PaY2Na2S6 (No. 12) was studied in r²SCAN+rVV10, where its m_e* at 18° from c equals 0.90 m_0, its b-axis electron effective mass equals 1.1 m_0 and its effective electron mass at 18° to the a* axis equals 1.2 m_0. C16H10F4I2N6O2 (No. 2) was studied in r²SCAN+rVV10, where its electron effective mass along the a axis equals 2.0 m_0, its electron effective mass m* parallel to the reciprocal axis b* equals 16 m_0 and its m_e* at 2° from c equals 42 m_0. LiAg4Cl5 (P3m1) was studied in r²SCAN+rVV10, where its in-plane (ab) electron effective mass equals 0.42 m_0 and its electron effective mass along [001] equals 42 m_0. Within r²SCAN+rVV10, C18H16O2 (No. 14) is found to have a b-axis electron effective mass of 1.1 m_0, a m_e* at 7° from c of 2.4 m_0 and an effective electron mass at 7° to the a* axis of 9.0 m_0. C13H8BrNOS (No. 4) was studied in r²SCAN+rVV10, where its effective electron mass at 3° to the a* axis equals 20 m_0 and its b-axis electron effective mass equals 34 m_0. NaFrH2 (No. 129) was studied in r²SCAN, where its in-plane (ab) electron effective mass equals 0.44 m_0 and its electron effective mass along [001] equals 0.46 m_0. Within r²SCAN, SnCrKS4 (No. 6) is found to have an electron effective mass along the a axis of 0.41 m_0, a b-axis electron effective mass of 0.60 m_0 and an electron effective mass perpendicular to the ab plane of 4.7 m_0. Within r²SCAN+rVV10, NaAlTe2 (I-42d) is found to have an in-plane (ab) electron effective mass of 0.28 m_0 and an electron effective mass along [001] of 0.30 m_0. Within r²SCAN+rVV10, InMg2AgTe4 (No. 121) is found to have an in-plane (ab) electron effective mass of 0.17 m_0 and an electron effective mass along [001] of 0.20 m_0. NiMgY2O6 (No. 14) was studied in r²SCAN+U, where its b-axis electron effective mass equals 2.4 m_0, its electron effective mass along a direction 10° from [100] equals 4.0 m_0 and its m_e* (10° from c*) equals 4.8 m_0. Ca3BN3 (No. 176) was studied in r²SCAN, where its in-plane (ab) electron effective mass equals 0.35 m_0 and its electron effective mass along [001] equals 0.78 m_0. C6H12N2S2 (No. 14) was studied in r²SCAN+rVV10, where its effective electron mass at 4° to the a* axis equals 1.2 m_0, its b-axis electron effective mass equals 3.4 m_0 and its m_e* at 4° from c equals 11 m_0. Pb3O3H2I2 (No. 12) was studied in r²SCAN, where its m_e* at 5° from c equals 0.34 m_0, its b-axis electron effective mass equals 0.37 m_0 and its effective electron mass at 5° to the a* axis equals 1.1 m_0. GdRbTe2 (No. 166) was studied in r²SCAN+rVV10, where its in-plane (ab) electron effective mass equals 0.56 m_0 and its electron effective mass along [001] equals 0.89 m_0. Magnéli phase Ti9O17 was studied in r²SCAN+U, where its electron effective mass at 3° from the b axis equals 1.3 m_0, its effective electron mass at 4° to the a* axis equals 4.0 m_0 and its electron effective mass perpendicular to the ab plane equals 39 m_0. Within r²SCAN, SrHgAs2O7 (P-1) is found to have an electron effective mass along a direction 3° from [100] of 0.32 m_0, an electron effective mass at 8° from the normal to the ac plane of 0.43 m_0 and a m_e* at 7° from c of 0.52 m_0. Rb2YAcO4 (P2/m) was studied in r²SCAN, where its electron effective mass m_e* at 10° to [101] equals 0.54 m_0, its b-axis electron effective mass equals 0.59 m_0 and its electron effective mass m_e* at 14° to [10−1] equals 0.60 m_0. Within r²SCAN, K2B4O7 (P-1) is found to have an electron effective mass at 8° from the b axis of 0.60 m_0, an electron effective mass along a direction 13° from [100] of 0.62 m_0 and a m_e* (12° from c*) of 0.71 m_0. Within r²SCAN+rVV10, RhSe6Cl3 (No. 167) is found to have an in-plane (ab) electron effective mass of 2.4 m_0 and an electron effective mass along [001] of 0.80 m_0. Within r²SCAN, LiNaB4O7 (No. 43) is found to have an electron effective mass along [001] of 0.58 m_0, a b-axis electron effective mass of 0.68 m_0 and an electron effective mass along the a axis of 0.71 m_0. C11H10BF2IN2 (P-1) was studied in r²SCAN+rVV10, where its electron effective mass along a direction 17° from [100] equals 6.8 m_0, its electron effective mass at 13° from the normal to the ac plane equals 16 m_0 and its m_e* (18° from c*) equals 23 m_0. CdBaSbH (No. 129) was studied in r²SCAN+rVV10, where its in-plane (ab) electron effective mass equals 0.14 m_0 and its electron effective mass along [001] equals 1.0 m_0. SnK2P2 (No. 72) was studied in r²SCAN+rVV10, where its electron effective mass along [001] equals 0.83 m_0, its electron effective mass along the a axis equals 1.2 m_0 and its b-axis electron effective mass equals 1.5 m_0. Within r²SCAN, LiCm2HO3 (No. 71) is found to have an electron effective mass along the a axis of 0.45 m_0, a b-axis electron effective mass of 0.53 m_0 and an electron effective mass along [001] of 1.3 m_0. Within r²SCAN+rVV10, Bi2LaBaS6 (No. 14) is found to have an electron effective mass along the a axis of 0.21 m_0, an electron effective mass perpendicular to the ab plane of 5.3 m_0 and a b-axis electron effective mass of 8.1 m_0. Mn5Ba5O14 (No. 40) was studied in r²SCAN+U, where its electron effective mass along [001] equals 16 m_0, its b-axis electron effective mass equals 22 m_0 and its electron effective mass along the a axis equals 42 m_0. K3ScCr2S6 (C2/m) was studied in r²SCAN, where its electron effective mass along a direction 14° from [100] equals 1.8 m_0, its b-axis electron effective mass equals 2.6 m_0 and its m_e* (14° from c*) equals 4.4 m_0. V4NbTa3O20 (No. 6) was studied in r²SCAN, where its effective electron mass at 2° to the a* axis equals 0.65 m_0, its m_e* at 2° from c equals 0.74 m_0 and its b-axis electron effective mass equals 1.1 m_0. Within r²SCAN, CaZnOS (Cmc21) is found to have an electron effective mass along the a axis of 0.28 m_0, a b-axis electron effective mass of 0.30 m_0 and an electron effective mass along [001] of 0.40 m_0. Within r²SCAN, ZnRb4Si2O7 (No. 2) is found to have an electron effective mass m_e* at 20° to [111] of 0.49 m_0, an electron effective mass m_e* at 13° to [1−11] of 0.52 m_0 and an electron effective mass m_e* at 10° to [10−1] of 0.59 m_0. Within r²SCAN, CsBr2F11 (No. 140) is found to have an in-plane (ab) electron effective mass of 3.9 m_0. Within r²SCAN, MgSr3H8 (No. 186) is found to have an in-plane (ab) electron effective mass of 0.75 m_0 and an electron effective mass along [001] of 0.57 m_0.